Simulation summary

When V₂NdBaO₅ (No. 123) is calculated with PBEsol (remark: doubtful: the run may have ended in a false, metastable or unconverged electronic or spin state), the density of electronic states g(E) within roughly 0.2 eV on either side of the Fermi level is 1.390 states/eV per atom.
We ran r2SCAN on MoZrTe₄ (No. 10) and found that its calculated energy band gap is 0.0 eV.
We ran PET-MAD-S 1.6 (machine-learned potential) on Ga₂InSb₃ (No. 44) (at 1 GPa) and found that its Hill-averaged shear modulus GH is 25.87 GPa, its Hill Young's modulus EH is 66.20 GPa, its Poisson's ratio (Voigt–Reuss–Hill average) is 0.279, its polycrystalline longitudinal sound velocity is 3.858 km s⁻¹, its isotropic aggregate VS is 2.135 km s⁻¹ and its Debye characteristic temperature from elastic data is 227.4 K.
We ran PBEsol on Hg₂SSe (No. 115) (-0.5% biaxial strain in the (001) plane) (remark: doubtful: it includes the strain energy of another functional's geometry) and found that its ΔE vs. the undeformed cell is -1.429 meV atom⁻¹.
When BaSrNb2O6 (P4/mmm) is calculated with PBEsol, the ρ_calc is 6.335 g cm⁻³, the average nearest-neighbor distance is 2.183 Å, the a is 4.050 Å, the lattice parameter c is 8.097 Å and the average distance from the Nb site to its 6 nearest neighbors is 2.025 Å.
We ran LDA on NbCrS₄ (No. 65) (-2.25% biaxial strain in the (001) plane) and found that its net magnetic moment μ is 0.4 μ_B/atom.
We ran PBE on Ti₂MoN₃ (No. 164) (remark: doubtful) and found that its average distance from the Mo site to its 6 nearest neighbors is 2.186 Å.
When GaInSc₂O₆ (No. 187) is calculated with PBEsol, the a is 3.408 Å, the lattice parameter c is 11.85 Å, the ρ_calc is 5.161 g cm⁻³ and the average nearest-neighbor distance is 2.029 Å.